Simulation summary

Compound, Symmetry, Method, Empirical-model Hv [GPa], Longitudinal wave velocity of the polycrystalline aggregate [km s⁻¹], vt (polycrystal) [km s⁻¹], Debye characteristic temperature from elastic data [K], experimental value
gallium phosphide (GaP), "Pa-3, no. 205", PET-MAD-S 1.6 (machine-learned potential), 9.083, 5.947, 3.674, 454.1, "GaP (F-43m): longitudinal speed of sound = 6.32 km/s (298 K), transverse speed of sound = 3.75 km/s, Debye temperature = 446 K (300 K); GaP (zincblende, F-43m): hardness = 9.22 GPa"